Computed values

| Crystal | Space group | Theory | Result |
|---|---|---|---|
| tetragonal AgZnAsO4 | I-4, no. 82 | r2SCAN | ΔE(VB1–VB2) 0.83 eV |
| tetragonal Ta6VW intermetallic | I4/mmm, no. 139 | r2SCAN | formation enthalpy -0.03 eV/atom |
| Sr4YS5 | I4/m | r²SCAN+rVV10 | interband contribution to ε2 at 0.5 eV 2.3; interband contribution to ε2 at 0.75 eV 1.5; interband contribution to ε2 at 1 eV 0.79; interband contribution to ε2 at 1.25 eV 0.54; interband contribution to ε2 at 1.5 eV 0.35; interband contribution to ε2 at 2 eV 0.17 |
| BaCe2MnN4 | Cmcm | r2SCAN | electron mass parallel to the a-axis 1.2 m₀; conduction-band effective mass along c 3.5 m₀; electron effective mass along b 3.8 m₀ |
| orthorhombic Rb2PdTe2 (rubidium palladium telluride) | Immm, no. 71 | r²SCAN+rVV10 | ρ 5.12 g/cm3 |
| tetragonal Ta2VIr intermetallic | P42/mmc, no. 131 | r2SCAN | formation enthalpy -0.47 eV/atom |
| monoclinic PbCdGeO5 | C2/c, no. 15 | r²SCAN shifted to the HSE06 gap | theoretical blueshift of the absorption onset from the bandgap 0.40 eV; direct absorption onset at α = 10 μm⁻¹ 3.60 eV; direct absorption coefficient at 589 nm 0.00 per μm; theoretical maximum power conversion efficiency of a 0.5 μm thick solar cell from direct absorption 7.8 % |
| hexagonal CaNi2Zn9 intermetallic | P6/mmm, no. 191 | r2SCAN | ρλ figure of merit along the worst transport axis 15.0 ×10⁻¹⁶ Ω m² |
| tetragonal Tl2MnSnTe4 (thallium manganese tin telluride) | I-42m, no. 121 | HSE06 | theoretical electronic band gap 0.91 eV |
| CaCrSi2O6 | C2/c | HSE06 | theoretical electronic band gap 3.09 eV |
| tetragonal HfTiCu3 intermetallic | P4/nmm, no. 129 | r2SCAN | unscreened free-electron (Drude) plasma energy 3.15 eV; minimum principal-axis bare plasma energy ħω_p,min 1.86 eV; lowest-energy plasmon 14.47 eV; αs (opaque sample) 45 %; visible transmittance T_vis at a film thickness of 10 nm 22 %; width of the hyperbolic frequency range 0.00 eV |
| tetragonal K2TlInTe4 (potassium thallium indium telluride) | I-42m, no. 121 | r²SCAN+rVV10 | indium 5s band centre (filled states only, valence band top at zero) -5.41 eV; per-atom electron population of the occupied In(5p) states 1.7; per-atom electron population of the occupied Te(5s) states 1.8; tellurium 5s band centre (filled states only, valence band top at zero) -10.22 eV; per-atom electron population of the occupied Te(5p) states 4.6; tellurium 5p band centre (filled states only, valence band top at zero) -1.50 eV |